Simulation summary

We ran LDA on a (111) superlattice composed of the perovskites SrTiO3 and CaZrO3 (3:1 cation layers per repeat, no external stress) (remark: not checked against measurements) and found that its energy relative to 0.75 perovskite SrTiO3 + 0.25 perovskite CaZrO3 is 107.1 meV per formula unit. We ran r2SCAN on a Zn atom (bonded to 4 O; 3.81 Å from the defect) at an O vacancy holding one H (charge +1; as H on metal; the missing O was bonded to 1 In, 2 Ga and 1 Zn; nearest metals Ga at 1.8 Å, Zn at 2.0 Å, Ga at 2.3 Å, In at 2.6 Å and In at 3.3 Å) in amorphous In-Ga-Zn oxide (In:Ga:Zn = 2:1:3) (remark: not checked against measurements; a learned potential made the glass; without the cell's charged background, about 0.2 eV higher per unit of positive charge; with the core hole its sign may differ) and found that its initial-state Zn 1s binding-energy shift (relative to its element's mean in the defect-free film) is -0.21 eV and its initial-state Zn 1s binding-energy shift (relative to the same atom without the defect) is -0.02 eV. We ran PBEsol on rescaled r²SCAN geometries on interstitial Cl in Ru [P63/mmc] (under 1 bar of Cl2, if no compound forms) (remark: not checked against measurements; the small cell strains the interstitial, raising its energy) and found that its log10 of the solubility in Cl atoms per host atom (100 °C) is -95.2, its log10 of the solubility in Cl atoms per host atom (400 °C) is -55.1 and its log10 of the solubility in Cl atoms per host atom (800 °C) is -36.4. We ran HSE06-D3//r²SCAN+rVV10 on MeOH adsorbed on amorphous Al2O3 with 7.2 F per nm² (0.90 intact molecules per nm²) (remark: not checked against measurements; one small patch, and a learned potential made the glass; the surface is metastable, as it has a lower form) and found that its adsorption energy (negative if bound) is -1.49 eV.